LDA gives orthorhombic AgCd3Nb3Ta3 (space group Amm2, orthorhombic) (remark: doubtful: it includes the strain energy of another functional's geometry) an alloy formation enthalpy from the Amm2 parent compounds Ta6Cd3Ag and Nb6Cd3Ag of -4.714 meV atom⁻¹.